PBE+D3(BJ) run on 1T-HfS2 (space group P-3m1) finished: V/N = 21.6 Å³/atom
PET-OMat-S (machine-learned potential) run on MAX-phase AlTi2N finished: V/N = 13.3 Å³/atom